Computed values

r2SCAN molecular dynamics gives the recoil ejection of HfF from the surface of rearranged form of amorphous HfO2 with F, then modified (O replaced by 2 F: 1.7 per nm²) (outward-normal kick to HfF (1× Hf-O, 6× Hf-F surface bonds, Hf at −1.76 Å relative to the highest atom), 1.19 nm² cell area, 0 K, one trajectory, 16.27 eV recoil) (remark: may be off, as the trajectory didn't conserve energy well; a learned potential made the glass) a HfF5 desorption angle, measured from the normal as it comes clear of 10 deg, a surface-parallel component of the HfF5 translational energy at escape of 0.16 eV, a rotational and vibrational kinetic energy of HfF5 on leaving the surface of 1.31 eV, an instantaneous kinetic energy of the substrate atoms as the HfF5 breaks clear of 1.32 eV and a maximum substrate atom displacement at the moment of HfF5 escape of 1.41 Å.